Computed values

| Formula | System | Method | Remark | Result |
|---|---|---|---|---|
| Al(NMe2)3 adsorbed on amorphous SiO2 with 4.1 OH per nm² | coverage 0.69 per nm², intact | r²SCAN+rVV10 | this method missed its lab check; one small patch, and a learned potential made the glass; counts from the monomer, though the vapour can be largely dimers; the surface is metastable, as it has a lower form; at best metastable, as a reacted form is lower in r2SCAN+rVV10 | energy of adsorption, negative when adsorption is favorable -1.58 eV |
| CH$_3$F/anatase TiO$_2$(101) adsorption system with a bare substrate | coverage 0.86 × 10¹⁴ cm⁻², molecular state | r²SCAN+rVV10 | not checked against measurements | energy of adsorption, negative when adsorption is favorable -0.68 eV |
| cyclic adsorbate cyclo[CH(CH$_2$CH$_3$)CH$_2$CH$_2$CH$_2$CH$_2$] on an Ir(111) slab | - | optB88-vdW//rev-vdW-DF2 | the same calculation in rev-vdW-DF2 missed its lab check | E$_{ad}$ (negative = bound) -0.97 eV; ΔE$_{form}$ (ref. CH$_4$(g) and H$_2$(g)) 3.68 eV |
| TaI$_5$/hydroxylated α-Al$_2$O$_3$(0001), bridging OH density 15.3 nm⁻² | coverage 0.73 × 10¹⁴ cm⁻², molecular state | RPBE-D3//r²SCAN+rVV10 | not checked against measurements; a bond of the surface opens | energy of adsorption, negative when adsorption is favorable -1.54 eV |
| HfCl$_4$* on bixbyite Y$_2$O$_3$(111) fluorinated to 9.3 F per nm² | coverage 0.52 × 10¹⁴ cm⁻², molecular state | ωB97M-V//r²SCAN+rVV10 | not checked against measurements; one of several forms of this termination | energy of adsorption, negative when adsorption is favorable -2.86 eV |
| butanal adsorbed on bare θ-TaN(0001), ending in Ta | coverage 1.12 × 10¹⁴ cm⁻², molecular state | vdW-DF2 | the same calculation in r2SCAN+rVV10 missed its lab check; the surface is metastable, as it has a lower form | energy of adsorption, negative when adsorption is favorable -2.38 eV |
| aniline adsorbed on Si(100)-(2×1), with one H on each dimer atom | coverage 0.85 × 10¹⁴ cm⁻², molecular state | r²SCAN+rVV10 | not checked against measurements | energy of adsorption, negative when adsorption is favorable -0.38 eV |
| SiH$_3$I adsorbed on the Si-terminated HfSi(210) surface (b < c < a) | - | r²SCAN+rVV10//rev-vdW-DF2 | the same calculation in rev-vdW-DF2 missed its lab check; some starts fell apart, so it may be short-lived | E$_{ad}$ (negative = bound) -2.05 eV; formation energy (gas-phase references: SiH$_4$, HI, H$_2$) -2.75 eV |